regular As-As bond with added H and F near the interface of Al2O3 on As-terminated In0.5Ga0.5As(001), in the In0.5Ga0.5As, 1.2 Å away from interface 1 with Al2O3, top (001) face, arsenic termination / DFT-r2SCAN (remark: one site in one model; one charge is only metastable; includes a wider rearrangement of the stack; the same calculation in HSE06 missed its lab check) / transition level above valence band of In0.5Ga0.5As (+1/0) -1.53 eV / transition level above valence band of In0.5Ga0.5As (0/-2) 0.97 eV
a P vacancy with added F near the interface of pseudomorphic In0.5Ga0.5As on InP(001), 2.3 Å into the InP from interface 1 / HISS (remark: one site in one model; one charge is only metastable; includes a wider rearrangement of the stack; its depth differs with its charge; the same calculation in HSE06 missed its lab check) / transition level above valence band of In0.5Ga0.5As (0/-1) 1.49 eV / transition level above valence band of In0.5Ga0.5As (0/-2) 1.42 eV / transition level above valence band of In0.5Ga0.5As (-1/-2) 1.35 eV
an As vacancy near the interface of pseudomorphic In0.5Al0.5As on In0.5Ga0.5As(001), 6.6 Å into the In0.5Ga0.5As from interface 1, at a site bonded to 2 Ga + 2 In / TASK (remark: one site in one model; not converged with the cell's size; the same calculation in HSE06 missed its lab check) / transition level above valence band of In0.5Ga0.5As (+1/-1) 0.69 eV